Calculated properties

r²SCAN on HSE06 geometries predicts that a Ga monovacancy neighboring Al replacing Ga in hexagonal gallium nitride (0 charge state, S = 3/2, symmetry close to Cs) has a spin population summed over all Al atoms of 0.00 electrons, a spin population summed over all Ga atoms of -0.06 electrons and a spin population summed over all N atoms of 3.06 electrons.
r²SCAN+rVV10//rev-vdW-DF2 gives the elementary step C2H5* + O* → C2H4* + OH* on Ir(211) (remark: the same calculation in rev-vdW-DF2 missed its lab check) an activation barrier from reactants adsorbed at infinite separation of 1.50 eV.
r²SCAN+rVV10 gives the reaction Si-H* + SiMe3(NMe2) → Si-SiMe3* + HNMe2 (ligand exchange on a hydrogen-ended surface) on H-passivated Si(110), one H per top Si (1.25 nm² surface cell) (remark: not checked against measurements) an activation energy with respect to the adsorbed reactant of 1.62 eV, a transition-state energy relative to the separated reactants of 1.21 eV, a reverse activation energy from the adsorbed products of 1.17 eV and an overall activation energy, largest rise from any state to a later one, with desorption included of 1.62 eV.
GGA-PBEsol predicts that Sn_3 on the (101) surface of α-cristobalite SiO2 bearing 4.9 F atoms per nm² (unreacted with the surface) (remark: the same calculation in r2SCAN+rVV10 missed its lab check) has an energy of the heaped or upright form less the flat-lying form of 0.04 eV.
PBE0-D3(BJ) gives gaseous TaCl5(NHMe2) a dipole moment of 4.82 D, an energy of the highest occupied molecular orbital of -8.45 eV, a calculated H-L gap of 5.29 eV, an E_ZPVE of 271.6 kJ mol⁻¹, a molar entropy under standard conditions of pressure, 298 K of 497 J/(mol K) and a calculated harmonic wavenumber of the strongest IR absorption band of 352 cm^-1.
ωB97M-V//PBE0-D3(BJ) gives the gas-phase reaction Ge2H6 → GeH2 + GeH4 (remark: not checked against measurements) a 298 K reaction enthalpy of 168.9 kJ mol⁻¹, a ΔG_r at 298 K and 1 bar of 128 kJ mol⁻¹, a ΔG_r at 500 K and 1 bar of 99 kJ mol⁻¹ and a ΔG_r at 700 K and 1 bar of 72 kJ mol⁻¹.
r²SCAN+rVV10 gives tetrakis(dimethylamido)hafnium adsorbed on a full inhibitor layer of 3-hexyne (bound by hexyne + H* → C6H11*; 2.8 per nm²) on Cu2O(100) with 5.6 bridging OH per nm² (a model of copper's native oxide) (1.43 nm² cell) (remark: not checked against measurements) an energy change on adsorption of the intact molecule (negative if bound) of -0.59 eV.
r²SCAN gives an interstitial O atom in cubic molybdenum (Mo) (Im-3m, cubic) a point-defect relaxation volume from a 216-site supercell calculation of 8.9 Å³, a nearest defect atom–Mo distance of 1.94 Å and a QTAIM charge of the O defect atom of -1.29 e.
scalar-relativistic r²SCAN gives a pair of neutral He and Ag atoms in vacuum (lowest electronic state found, unrestricted calculation) a ⟨S²⟩ at 2.2 Å of 0.75, a ⟨S²⟩ at 2.4 Å of 0.75, a ⟨S²⟩ at 2.6 Å of 0.75 and a ⟨S²⟩ at 2.8 Å of 0.75.
r²SCAN gives the CsCl-type RuAl(110) / 7 atomic planes of Ti-terminated rock-salt TiN(111) / CsCl-type RuAl(110) junction (listed from the bottom up, matched at 6:10:6 surface cells, strained by up to 1.6%, each crystal's close-packed rows turned from the last one's by 19° then 19°) (remark: an idealized interface) an interlayer spacing at the TiN/top RuAl interface of 2.31 Å, a shortest interfacial N-Al distance, TiN to top RuAl of 3.62 Å, a shortest interfacial N-Ru distance, TiN to top RuAl of 3.41 Å, a shortest interfacial Ti-Al distance, TiN to top RuAl of 2.63 Å and a shortest interfacial Ti-Ru distance, TiN to top RuAl of 2.33 Å.
HSE06 on r²SCAN+rVV10 geometries gives orthorhombic antipolar Hf0.5Zr0.5O2 (space group No. 61, Pbca) containing manganese on 3.12% of its cation sites and charge-balancing oxygen vacancies on 1.56% of its O sites (σ = 0, single SQS configuration, Zr16Hf15MnO63) (remark: not checked against measurements) a calculated E_gap (counting any defect levels) of 3.91 eV.
PBEsol on r²SCAN+rVV10 geometries predicts that an MFM capacitor at V = 0 (film: Pca21 Hf0.5Zr0.5O2 (001), both electrodes: Zr (0001)) (8 cation monolayers, chemically ordered, hcp Zr epitaxially strained to the ferroelectric, atomically sharp interfaces, monodomain, P referenced to the Fm-3m fluorite phase) (remark: the same calculation in r2SCAN+rVV10 missed its lab check; the electrode is strained by up to 6.6%; an electrode reconstructed; includes any change in the interface's bonding) has a switching-induced shift of the electron injection barrier (P away from minus toward the electrode) of -0.43 eV.